Simulation summary

Task: estimate the LDA result for CaTlSbCl6 (space group P312).
Answer: hole eff. mass (directional harmonic avg.) 1.415 m_e

Task: estimate the rigid-ion Morse (force field) result for CaAl<sub>2</sub>Ge<sub>2</sub>O<sub>8</sub> (space group P-3) (remark: without LO-TO splitting).
Answer: highest phonon wavenumber at q = 0 (without LO–TO splitting) 974 1/cm

Q: What does TPSS give for TaWMo<sub>2</sub>N<sub>4</sub> (space group Amm2)?
A: The calculated E<sub>g</sub> is 0.00 eV.

Q: What does GGA-PBEsol give for TaNiGa (space group F-43m) (remark: doubtful: the gap is so narrow that the bands may be inverted)?
A: The hole eff. mass (directional harmonic avg.) is 0.184 m_e.